{"formula": "HgCd2", "sg": "I4/mmm", "case": "r2SCAN structure", "xc": "LAK + Boltzmann transport with a constant relaxation time", "remark": "the same calculation in r2SCAN missed its lab check on Hall coefficients for a constant mean free path; the mean Hall coefficient's sign depends on the scattering that is assumed", "ordinary weak-field Hall coefficient at 295 K (negative if electron-like) (field along a) [×10⁻¹⁰ m³/C]": -0.265, "ordinary weak-field Hall coefficient at 295 K (negative if electron-like) (field along c) [×10⁻¹⁰ m³/C]": -0.812, "ordinary weak-field Hall coefficient at 295 K (negative if electron-like) (averaged over directions) [×10⁻¹⁰ m³/C]": -0.448}
{"formula": "amorphous Si₃N₄ surface with 4.3 NH₂ nm⁻² and 4.3 NH nm⁻²", "case": "reaction [C2H3O2]* + Ru(tmm)(CO)3 → [C2H3O2]Ru(tmm)(CO)2* + CO (Ru(tmm)(CO)3 = tricarbonyl(trimethylenemethane)ruthenium) at a full inhibitor layer of acetic acid (bound by AcOH + NH2* → C2H3O2* + NH3; 4.3 per nm²), supercell area of 1.16 nm²", "xc": "rev-vdW-DF2//r2SCAN+rVV10", "remark": "not checked against measurements; an unconfirmed saddle; its edge-sharing tetrahedra may be unusually reactive; one patch of a glass that a learned potential made; the slab has a lower form", "transition-state energy (relative to the separated reactants) [eV]": 1.36, "activation barrier (from the adsorbed state) [eV]": 1.92}
{"formula": "Y-doped tetragonal (P42/nmc) Hf₀.₅Zr₀.₅O₂ with Y on 6.25% of cation sites and compensating vacancies on 1.56% of O sites", "case": "film constrained in plane to the (111) net of the polar phase, biaxially strained by -3%, own lowest-energy orientation, alloy modeled by one Hf₁₅Zr₁₅Y₂O₆₃ SQS", "xc": "r2SCAN+rVV10", "remark": "this method missed its lab check; the tetragonal cell is distorted, and is tetragonal only on average", "energy relative to the polar Pca21 film [meV per formula unit]": -41.8}
{"formula": "cubic Nb (columbium)", "sg": "Im3̄m", "case": "free-standing [111] nanowire (d = 0.57 nm), 4 atoms/cell, 300 K, I ∥ wire axis", "xc": "DFT-r2SCAN", "remark": "not checked against measurements; magnetic here, unlike the bulk, perhaps spuriously", "ballistic conductance [G₀]": 3.36, "ballistic conductance per cross-sectional area [×10¹⁵ S/m²]": 1.02, "ratio to the bulk's ballistic conductance per area": 0.552, "ratio to the bulk's conductivity (at the same constant relaxation time)": 0.467, "share of the ballistic conductance in the majority spin channel [%]": 69}